Calculated properties

compound & symmetry & functional & result \\
\hline
Bi1 O6 Te1 Y1 & P$\bar{3}$1c, trigonal & r2SCAN meta-GGA & bulk modulus K 129 GPa \\
La2PdPt & Amm2 & r2SCAN meta-GGA & DOS at E$_{F}$ with SOC 0.72 per eV per atom \\
K4ZrO4 & P-1 & r2SCAN meta-GGA & shortest Zr–O bond length 1.97 Å; shortest K–O bond length 2.63 Å \\
Gd2 Ge3 Zn6 & P$\bar{6}$2m, hexagonal & r2SCAN meta-GGA & slope of ln(magnetic moment) vs. ln(volume) 0.04; bulk modulus B 87.3 GPa \\